Crystal, System, Theory, Remark, Result
a-InGaO (In:Ga = 1:1), "O atom (bonded to 2 In and 1 Ga; 3.62 Å from the defect) at interstitial H (charge -1; as a hydroxyl; nearest metals In at 2.4 Å, Ga at 2.5 Å, In at 2.5 Å, In at 2.7 Å and Ga at 3.0 Å)", r2SCAN, "not checked against measurements; a learned potential made the glass; metals trap two of the electrons, and in HSE06 such forms are almost never as stable as charge +1; includes a lasting rearrangement of the glass; without the cell's charged background, about 0.2 eV higher per unit of positive charge; with the core hole its sign may differ", "initial-state O 1s binding energy relative to the average for oxygen in the defect-free film -0.13 eV; O 1s BE shift (initial state only, same atom, defective minus pristine) 0.01 eV"
"amorphous multicomponent oxide with In, Ga and Zn cations in a mole ratio of 2:1:2", "O atom (bonded to 3 In; 3.22 Å from the defect) at interstitial H (charge +1; as a hydroxyl; nearest metals Ga at 2.3 Å, Ga at 2.3 Å, Zn at 2.7 Å, In at 2.8 Å and Zn at 3.0 Å)", r2SCAN, "not checked against measurements; a learned potential made the glass; without the cell's charged background, about 0.2 eV higher per unit of positive charge; with the core hole its sign may differ", "initial-state O 1s binding energy relative to the average for oxygen in the defect-free film -0.75 eV; O 1s BE shift (initial state only, same atom, defective minus pristine) 0.00 eV"
"amorphous multicomponent oxide with In, Ga and Zn cations in a mole ratio of 1:3:2", "O atom (bonded to 2 Ga and 2 Zn; 3.46 Å from the defect) at an O vacancy holding two H (charge +2; as one H on metal and a hydroxyl; the missing O was bonded to 2 In and 1 Ga; nearest metals Ga at 1.9 Å, In at 2.1 Å, In at 2.2 Å, Ga at 3.2 Å and Ga at 3.2 Å)", r2SCAN, "not checked against measurements; a learned potential made the glass; without the cell's charged background, about 0.2 eV higher per unit of positive charge; with the core hole its sign may differ", "initial-state O 1s binding energy relative to the average for oxygen in the defect-free film 0.89 eV; O 1s BE shift (initial state only, same atom, defective minus pristine) 0.21 eV"
amorphous InGaZnO₄, "O atom (bonded to 3 In and 1 Ga; 3.59 Å from the defect) at interstitial H (charge -1; as a hydroxyl; nearest metals Ga at 2.7 Å, In at 2.8 Å, In at 2.8 Å, Zn at 2.9 Å and In at 2.9 Å)", r2SCAN, "not checked against measurements; a learned potential made the glass; it may ionize in a larger cell; metals trap two of the electrons, and in HSE06 such forms are almost never as stable as charge +1; without the cell's charged background, about 0.2 eV higher per unit of positive charge; with the core hole its sign may differ", "initial-state O 1s binding energy relative to the average for oxygen in the defect-free film 0.20 eV; O 1s BE shift (initial state only, same atom, defective minus pristine) 0.00 eV"
"amorphous multicomponent oxide with In, Ga and Zn cations in a mole ratio of 4:1:1", interstitial H (charge +1), r2SCAN, "not checked against measurements; a learned potential made the glass; without the cell's charged background, about 0.2 eV higher per unit of positive charge; with the core hole its sign may differ; some sites aren't minima in HSE06; some sites include a lasting rearrangement of the glass", "ΔBE(O 1s) (initial state, with defect minus without for the same atoms, mean over non-OH O at r ≤ 4 Å from the defect, 16-site average) 0.09 eV; O 1s core-level shift ΔEB in the initial-state approximation, averaged over O within 4 Å of the defect excluding hydroxyl groups and referenced to those atoms without the defect (lowest value among 16 sites) -0.11 eV; maximum over 16 defect sites of the mean initial-state O 1s core-level binding-energy shift of non-hydroxyl O atoms within 4 Å of the defect, relative to the same atoms without the defect 0.27 eV"
"amorphous multicomponent oxide with In, Ga and Zn cations in a mole ratio of 1:1:2", "O atom (bonded to 1 Ga and 3 Zn; 3.95 Å from the defect) at interstitial H (charge -1; as a hydroxyl; nearest metals Ga at 2.3 Å, Zn at 2.4 Å, Zn at 2.5 Å, Zn at 2.5 Å and In at 3.1 Å)", r2SCAN, "not checked against measurements; a learned potential made the glass; it may ionize in a larger cell; metals trap two of the electrons, and in HSE06 such forms are almost never as stable as charge +1; without the cell's charged background, about 0.2 eV higher per unit of positive charge; with the core hole its sign may differ", "initial-state O 1s binding energy relative to the average for oxygen in the defect-free film -0.04 eV; O 1s BE shift (initial state only, same atom, defective minus pristine) 0.14 eV"
"amorphous multicomponent oxide with In, Ga and Zn cations in a mole ratio of 1:4:1", "O atom (bonded to 1 In and 2 Ga; 3.53 Å from the defect) at an O vacancy (charge +2; the missing O was bonded to 1 In and 2 Ga; nearest metals Ga at 1.7 Å, Ga at 2.1 Å, In at 2.8 Å, Zn at 3.0 Å and Ga at 3.4 Å)", r2SCAN, "not checked against measurements; a learned potential made the glass; without the cell's charged background, about 0.2 eV higher per unit of positive charge; with the core hole its sign may differ", "initial-state O 1s binding energy relative to the average for oxygen in the defect-free film -0.26 eV; O 1s BE shift (initial state only, same atom, defective minus pristine) 0.28 eV"
"amorphous multicomponent oxide with In, Ga and Zn cations in a mole ratio of 3:2:1", "O atom (bonded to 1 In, 1 Ga and 1 Zn; 2.53 Å from the defect) at an O vacancy holding one H (charge -1; as H on metal; the missing O was bonded to 2 In and 1 Zn; nearest metals In at 2.0 Å, Zn at 2.3 Å, In at 2.5 Å, Ga at 2.8 Å and Ga at 3.4 Å)", r2SCAN, "not checked against measurements; a learned potential made the glass; it may ionize in a larger cell; metals trap two of the electrons, and in HSE06 such forms are almost never as stable as charge +1; without the cell's charged background, about 0.2 eV higher per unit of positive charge; with the core hole its sign may differ", "initial-state O 1s binding energy relative to the average for oxygen in the defect-free film -0.42 eV; O 1s BE shift (initial state only, same atom, defective minus pristine) 0.31 eV"
"amorphous multicomponent oxide with In, Ga and Zn cations in a mole ratio of 3:1:2", "O atom (bonded to 2 In and 1 Ga; 2.58 Å from the defect) at an O vacancy holding one H (charge -1; as H on metal; the missing O was bonded to 3 In; nearest metals In at 1.5 Å, In at 2.2 Å, Ga at 2.5 Å, In at 2.7 Å and In at 3.5 Å)", r2SCAN, "not checked against measurements; a learned potential made the glass; it may ionize in a larger cell; metals trap two of the electrons, and in HSE06 such forms are almost never as stable as charge +1; includes a lasting rearrangement of the glass; without the cell's charged background, about 0.2 eV higher per unit of positive charge; with the core hole its sign may differ", "initial-state O 1s binding energy relative to the average for oxygen in the defect-free film -0.10 eV; O 1s BE shift (initial state only, same atom, defective minus pristine) 0.20 eV"
"amorphous multicomponent oxide with In, Ga and Zn cations in a mole ratio of 5:1:3", "O atom (bonded to 2 In, 1 Ga and 1 Zn; 3.77 Å from the defect) at an O vacancy (charge +2; the missing O was bonded to 3 In and 1 Zn; nearest metals In at 2.3 Å, In at 2.7 Å, Zn at 2.7 Å, In at 2.8 Å and In at 3.4 Å)", r2SCAN, "not checked against measurements; a learned potential made the glass; includes a lasting rearrangement of the glass; without the cell's charged background, about 0.2 eV higher per unit of positive charge; with the core hole its sign may differ", "initial-state O 1s binding energy relative to the average for oxygen in the defect-free film 0.09 eV; O 1s BE shift (initial state only, same atom, defective minus pristine) -0.31 eV"
a-GaZnO (Ga:Zn = 1:5), "O atom (bonded to 1 Ga and 3 Zn; 3.26 Å from the defect) at interstitial H (charge -1; as H on metal; nearest metals Zn at 1.6 Å, Zn at 1.7 Å, Zn at 3.2 Å, Zn at 3.2 Å and Zn at 3.2 Å)", r2SCAN, "not checked against measurements; a learned potential made the glass; usually not the lowest form at this charge; without the cell's charged background, about 0.2 eV higher per unit of positive charge; with the core hole its sign may differ", "initial-state O 1s binding energy relative to the average for oxygen in the defect-free film 0.12 eV; O 1s BE shift (initial state only, same atom, defective minus pristine) -0.25 eV"
amorphous Ga₂O₃, "O atom (bonded to 3 Ga; 2.63 Å from the defect) at interstitial H (charge -1; as H on metal; nearest metals Ga at 1.6 Å, Ga at 2.2 Å, Ga at 2.5 Å, Ga at 2.6 Å and Ga at 3.2 Å)", r2SCAN, "not checked against measurements; a learned potential made the glass; usually not the lowest form at this charge; includes a lasting rearrangement of the glass; without the cell's charged background, about 0.2 eV higher per unit of positive charge; with the core hole its sign may differ", "initial-state O 1s binding energy relative to the average for oxygen in the defect-free film 0.07 eV; O 1s BE shift (initial state only, same atom, defective minus pristine) -0.06 eV"
amorphous In-Ga-Zn oxide (In:Ga:Zn = 1:2:1), "O atom (bonded to 2 Ga and 1 Zn; 3.27 Å from the defect) at interstitial H (charge -1; as H on metal; nearest metals Zn at 1.6 Å, In at 2.2 Å, Ga at 2.2 Å, Ga at 3.3 Å and Zn at 3.6 Å)", r2SCAN, "not checked against measurements; a learned potential made the glass; usually not the lowest form at this charge; includes a lasting rearrangement of the glass; without the cell's charged background, about 0.2 eV higher per unit of positive charge; with the core hole its sign may differ", "initial-state O 1s binding energy relative to the average for oxygen in the defect-free film 0.48 eV; O 1s BE shift (initial state only, same atom, defective minus pristine) 0.41 eV"
"amorphous multicomponent oxide with In, Ga and Zn cations in a mole ratio of 2:1:3", "O atom (bonded to 3 In and 1 Ga; 3.97 Å from the defect) at an O vacancy (charge +2; the missing O was bonded to 2 In and 1 Zn; nearest metals Zn at 2.1 Å, In at 2.2 Å, In at 2.3 Å, In at 3.3 Å and Zn at 3.5 Å)", r2SCAN, "not checked against measurements; a learned potential made the glass; without the cell's charged background, about 0.2 eV higher per unit of positive charge; with the core hole its sign may differ", "initial-state O 1s binding energy relative to the average for oxygen in the defect-free film -0.14 eV; O 1s BE shift (initial state only, same atom, defective minus pristine) 0.08 eV"
amorphous In₂O₃, "O atom (bonded to 3 In; 3.79 Å from the defect) at interstitial H (charge -1; as a hydroxyl; nearest metals In at 2.9 Å, In at 2.9 Å, In at 2.9 Å, In at 3.0 Å and In at 3.0 Å)", r2SCAN, "not checked against measurements; a learned potential made the glass; it may ionize in a larger cell; metals trap two of the electrons, and in HSE06 such forms are almost never as stable as charge +1; includes a lasting rearrangement of the glass; without the cell's charged background, about 0.2 eV higher per unit of positive charge; with the core hole its sign may differ", "initial-state O 1s binding energy relative to the average for oxygen in the defect-free film -0.27 eV; O 1s BE shift (initial state only, same atom, defective minus pristine) 0.19 eV"
a-GaZnO (Ga:Zn = 1:1), "O atom (bonded to 2 Ga and 1 Zn; 3.84 Å from the defect) at an O vacancy holding two H (charge +2; as one H on metal and a hydroxyl; the missing O was bonded to 2 Ga and 2 Zn; nearest metals Ga at 1.8 Å, Zn at 2.6 Å, Zn at 2.9 Å, Ga at 3.0 Å and Zn at 3.1 Å)", r2SCAN, "not checked against measurements; a learned potential made the glass; without the cell's charged background, about 0.2 eV higher per unit of positive charge; with the core hole its sign may differ", "initial-state O 1s binding energy relative to the average for oxygen in the defect-free film 0.35 eV; O 1s BE shift (initial state only, same atom, defective minus pristine) 0.13 eV"
a-GaZnO (Ga:Zn = 5:1), "O atom (bonded to 3 Ga; 3.08 Å from the defect) at interstitial H (charge -1; as a hydroxyl; nearest metals Ga at 2.4 Å, Ga at 2.4 Å, Zn at 2.9 Å, Ga at 2.9 Å and Ga at 3.3 Å)", r2SCAN, "not checked against measurements; a learned potential made the glass; metals trap two of the electrons, and in HSE06 such forms are almost never as stable as charge +1; without the cell's charged background, about 0.2 eV higher per unit of positive charge; with the core hole its sign may differ", "initial-state O 1s binding energy relative to the average for oxygen in the defect-free film 0.24 eV; O 1s BE shift (initial state only, same atom, defective minus pristine) 0.45 eV"
"amorphous multicomponent oxide with In, Ga and Zn cations in a mole ratio of 1:1:4", "O atom (bonded to 1 Ga and 2 Zn; 3.14 Å from the defect) at interstitial H (charge -1; as H on metal; nearest metals Zn at 1.7 Å, In at 1.8 Å, Zn at 2.6 Å, Ga at 3.2 Å and Zn at 3.2 Å)", r2SCAN, "not checked against measurements; a learned potential made the glass; usually not the lowest form at this charge; without the cell's charged background, about 0.2 eV higher per unit of positive charge; with the core hole its sign may differ", "initial-state O 1s binding energy relative to the average for oxygen in the defect-free film -0.19 eV; O 1s BE shift (initial state only, same atom, defective minus pristine) 0.04 eV"
amorphous In-Ga-Zn oxide (In:Ga:Zn = 2:3:1), "O atom (bonded to 1 In and 2 Ga; 3.18 Å from the defect) at an O vacancy (charge +2; the missing O was bonded to 2 In, 1 Ga and 1 Zn; nearest metals Ga at 1.7 Å, Zn at 2.1 Å, In at 2.4 Å, In at 2.5 Å and In at 3.5 Å)", r2SCAN, "not checked against measurements; a learned potential made the glass; includes a lasting rearrangement of the glass; without the cell's charged background, about 0.2 eV higher per unit of positive charge; with the core hole its sign may differ", "initial-state O 1s binding energy relative to the average for oxygen in the defect-free film 0.49 eV; O 1s BE shift (initial state only, same atom, defective minus pristine) -0.05 eV"
amorphous In-Zn oxide (In:Zn = 5:1), "O atom (bonded to 3 In and 1 Zn; to 2 In and 1 Zn without the defect; 3.00 Å from the defect) at interstitial H (charge -1; as a hydroxyl; nearest metals In at 2.4 Å, In at 2.7 Å, In at 2.7 Å, In at 2.7 Å and In at 2.8 Å)", r2SCAN, "not checked against measurements; a learned potential made the glass; it may ionize in a larger cell; metals trap two of the electrons, and in HSE06 such forms are almost never as stable as charge +1; without the cell's charged background, about 0.2 eV higher per unit of positive charge; with the core hole its sign may differ", "initial-state O 1s binding energy relative to the average for oxygen in the defect-free film -0.03 eV; O 1s BE shift (initial state only, same atom, defective minus pristine) 0.63 eV"
a-InZnO (In:Zn = 1:5), "O atom (bonded to 1 In and 3 Zn; 3.33 Å from the defect) at an O vacancy (charge 0; the missing O was bonded to 4 Zn; nearest metals Zn at 1.4 Å, Zn at 1.7 Å, Zn at 2.1 Å, Zn at 2.5 Å and Zn at 3.6 Å)", r2SCAN, not checked against measurements; a learned potential made the glass; with the core hole its sign may differ, "initial-state O 1s binding energy relative to the average for oxygen in the defect-free film 0.17 eV; O 1s BE shift (initial state only, same atom, defective minus pristine) -0.04 eV"
"amorphous multicomponent oxide with In, Ga and Zn cations in a mole ratio of 1:3:6", "O atom (bonded to 2 In and 1 Zn; 3.18 Å from the defect) at an O vacancy holding two H (charge +2; as one H on metal and a hydroxyl; the missing O was bonded to 1 Ga and 3 Zn; nearest metals Ga at 1.8 Å, Zn at 2.1 Å, Zn at 2.3 Å, Zn at 2.8 Å and Zn at 3.3 Å)", r2SCAN, "not checked against measurements; a learned potential made the glass; the structure isn't a minimum in HSE06; without the cell's charged background, about 0.2 eV higher per unit of positive charge; with the core hole its sign may differ", "initial-state O 1s binding energy relative to the average for oxygen in the defect-free film 0.07 eV; O 1s BE shift (initial state only, same atom, defective minus pristine) 0.28 eV"
a-InGaO (In:Ga = 1:5), "O atom (bonded to 1 In and 2 Ga; 2.27 Å from the defect) at an O vacancy holding one H (charge +1; as H on metal; the missing O was bonded to 3 Ga; nearest metals Ga at 2.0 Å, Ga at 2.2 Å, Ga at 2.7 Å, Ga at 3.0 Å and Ga at 3.3 Å)", r2SCAN, "not checked against measurements; a learned potential made the glass; includes a lasting rearrangement of the glass; without the cell's charged background, about 0.2 eV higher per unit of positive charge; with the core hole its sign may differ", "initial-state O 1s binding energy relative to the average for oxygen in the defect-free film 0.33 eV; O 1s BE shift (initial state only, same atom, defective minus pristine) 0.65 eV"
"amorphous multicomponent oxide with In, Ga and Zn cations in a mole ratio of 10:1:1", "O atom (bonded to 2 In and 1 Ga; 2.83 Å from the defect) at an O vacancy holding one H (charge +1; as H on metal; the missing O was bonded to 2 In and 1 Ga; nearest metals Ga at 2.0 Å, In at 2.4 Å, In at 2.7 Å, In at 3.1 Å and In at 3.3 Å)", r2SCAN, "not checked against measurements; a learned potential made the glass; without the cell's charged background, about 0.2 eV higher per unit of positive charge; with the core hole its sign may differ", "initial-state O 1s binding energy relative to the average for oxygen in the defect-free film -0.08 eV; O 1s BE shift (initial state only, same atom, defective minus pristine) 0.03 eV"
a-InGaO (In:Ga = 1:2), "O atom (bonded to 1 In and 2 Ga; to 2 In and 2 Ga without the defect; 3.77 Å from the defect) at an O vacancy holding two H (charge +2; as one H on metal and a hydroxyl; the missing O was bonded to 1 In and 2 Ga; nearest metals Ga at 1.8 Å, In at 2.1 Å, Ga at 2.2 Å, In at 3.3 Å and Ga at 3.6 Å)", r2SCAN, "not checked against measurements; a learned potential made the glass; the structure isn't a minimum in HSE06; without the cell's charged background, about 0.2 eV higher per unit of positive charge; with the core hole its sign may differ", "initial-state O 1s binding energy relative to the average for oxygen in the defect-free film -0.30 eV; O 1s BE shift (initial state only, same atom, defective minus pristine) 0.10 eV"
a-InGaO (In:Ga = 3:1), "O atom (bonded to 3 In; to 4 In without the defect; 3.06 Å from the defect) at an O vacancy holding one H (charge -1; as H on metal; the missing O was bonded to 2 In and 1 Ga; nearest metals In at 2.0 Å, In at 2.0 Å, In at 3.4 Å, In at 3.4 Å and In at 3.5 Å)", r2SCAN, "not checked against measurements; a learned potential made the glass; metals trap two of the electrons, and in HSE06 such forms are almost never as stable as charge +1; without the cell's charged background, about 0.2 eV higher per unit of positive charge; with the core hole its sign may differ", "initial-state O 1s binding energy relative to the average for oxygen in the defect-free film -0.49 eV; O 1s BE shift (initial state only, same atom, defective minus pristine) -0.34 eV"
amorphous In-Ga-Zn oxide (In:Ga:Zn = 3:1:1), "O atom (neighbours In at 2.10 Å (which has 5 O), In at 2.12 Å (6 O), In at 2.12 Å (5 O); 2.23 Å from the defect) at an O vacancy (charge +2; the missing O was bonded to 3 In; nearest metals In at 2.2 Å, In at 2.2 Å, In at 2.7 Å, In at 3.4 Å and In at 3.6 Å)", r2SCAN, "not checked against measurements; a learned potential made the glass; includes a lasting rearrangement of the glass; without the cell's charged background, about 0.2 eV higher per unit of positive charge; with the core hole its sign may differ", "initial-state O 1s binding energy relative to the average for oxygen in the defect-free film 0.48 eV; O 1s BE shift (initial state only, same atom, defective minus pristine) 0.32 eV"
a-GaZnO (Ga:Zn = 1:2), "O atom (bonded to 1 Ga and 3 Zn; 3.05 Å from the defect) at interstitial H (charge +1; as a hydroxyl; nearest metals Zn at 2.3 Å, Ga at 2.4 Å, Ga at 2.8 Å, Zn at 3.0 Å and Zn at 3.1 Å)", r2SCAN, "not checked against measurements; a learned potential made the glass; includes a lasting rearrangement of the glass; without the cell's charged background, about 0.2 eV higher per unit of positive charge; with the core hole its sign may differ", "initial-state O 1s binding energy relative to the average for oxygen in the defect-free film -0.06 eV; O 1s BE shift (initial state only, same atom, defective minus pristine) 0.04 eV"
"amorphous multicomponent oxide with In, Ga and Zn cations in a mole ratio of 5:1:6", "O atom (bonded to 2 In, 1 Ga and 1 Zn; 2.96 Å from the defect) at interstitial H (charge +1; as a hydroxyl; nearest metals Zn at 2.6 Å, Ga at 2.7 Å, Zn at 2.8 Å, Zn at 2.8 Å and In at 2.9 Å)", r2SCAN, "not checked against measurements; a learned potential made the glass; without the cell's charged background, about 0.2 eV higher per unit of positive charge; with the core hole its sign may differ", "initial-state O 1s binding energy relative to the average for oxygen in the defect-free film 0.00 eV; O 1s BE shift (initial state only, same atom, defective minus pristine) 0.12 eV"